PBEsol gives diffusion of the Si vacancy along the coincidence interface of B20 CoSi(001) with Ta-terminated WC-type TaN(0001) (coincidence-site match of 8:21 surface cells, θ = 0°, TaN strain -0.5%, -1.5%) (remark: the same calculation in r2SCAN missed its lab check; an idealized interface; not relaxed in its magnetic state; the interface was relaxed in a higher electronic state) a segregation energy of the defect from the CoSi lattice interior (negative = trapped at the boundary) of -1.69 eV.

PBEsol gives diffusion of the interstitial C along the coincidence interface of B20 CoSi(001) with Ti-terminated TiN(111) (coincidence-site match of 6:15 surface cells, θ = 0°, TiN strain 1.5%, -2.4%) (remark: the same calculation in r2SCAN missed its lab check; an idealized interface; not relaxed in its magnetic state; the interface was relaxed in a higher electronic state) a segregation energy of the defect from the CoSi lattice interior (negative = trapped at the boundary) of -4.03 eV.